First-principles data

| Compound | Symmetry | Functional | Frequency of the lowest Γ-point optical mode (negative values denote imaginary frequencies) [cm⁻¹] |
|---|---|---|---|
| BaPdIn | P-62m | SevenNet-0 (machine-learned potential) | 25.18 |
| Rh5Ni4 | I4/mmm | PBEsol | 137.7 |
| Cs₄RbCuSb₂ | #166 | PBEsol | 28.86 |
| AgSbS₂ (silver antimony sulfide) | #62 | PBEsol | 16.52 |
| MnNi2Cu | I4/mmm | r2SCAN | 198.5 |
| LaIrAs₂ | #166 | PBEsol | 101.8 |
| Rh₅Sn | #65 | PBEsol | 120.0 |
| MgBe₂Te₃ | #9 | PET-OMat-S+D3(BJ) (machine-learned potential) | 50.16 |
| Sc₂CuGa₃ | #156 | PBEsol | 120.2 |
| MnCo₄Pd | #10 | PBEsol | 94.42 |
| KTlSe3 | Cmc21 | PBEsol | 26.83 |
| Sc₃AuGa₂ | #123 | PET-OMat-S (machine-learned potential) | 67.87 |
| Y₅PdTe₄ | #87 | PBEsol | 49.37 |
| Mo₂Ru₄CuAl | #166 | PBEsol | 111.5 |
| LaAuS2 | Pmma | PBEsol | 25.90 |
| Pt₂GeSi₂ | #11 | PBEsol | 74.15 |
| Hf₂ZnN | #166 | MACE-MPA-0 (machine-learned potential) | 85.16 |
| CoPt₄ | #166 | PBEsol | 46.74 |
| V4Al5 | I4/mmm | PET-OMat-S (machine-learned potential) | 144.0 |
| AuCuF₆ | #14 | PBEsol | 59.62 |
| Sc₄RhPt₂Zn | #166 | PET-MAD-S 1.6 (machine-learned potential) | 61.70 |
| RuPtNi₂ | #119 | PBEsol | 170.1 |
| VCoSi | R-3m | SevenNet-0 (machine-learned potential) | 138.3 |
| Pt2Pd3Cu | P4/mmm | EAM (force field) | 59.83 |